zinc-blende CdTe (space group F-43m), vacancy of Te next to a vacancy of Te; r²SCAN; metastable transition level above valence band (+4/+3): 0.32 eV; metastable transition level above valence band (+3/+2): -0.17 eV; metastable transition level above valence band (+2/+1): 0.96 eV; metastable transition level above valence band (+1/0): 0.57 eV